Simulation summary

formula; case; theory; remark; nuclear quadrupole coupling constant C_Q of ¹⁷O [MHz]
underdense amorphous InGaZnO₄ of density 4.75 g/cm³; O atom (bonded to 2 In and 1 Zn at 1.97 to 2.15 Å), defect-free, melt-quenched sample 3; r2SCAN with semicore states; "such values missed their lab check; a learned potential made the glass"; 6.44